{"formula": "beta-mercurous molybdate", "xc": "r2SCAN+rVV10", "energy above the convex hull [meV atom⁻¹]": 20, "cohesion energy [eV per atom]": 4.08, "crystal density [g/cm^3]": 7.67, "ΔE_f with SOC [eV per atom]": -1.374}
{"formula": "NaSnBrCl₂", "sg": "P2₁/m", "xc": "r2SCAN+rVV10", "hole effective mass along [101̄] [m_0]": 0.44, "effective hole mass parallel to b [m_0]": 2.7, "effective mass of holes at an angle of 20° to [101] [m_0]": 23}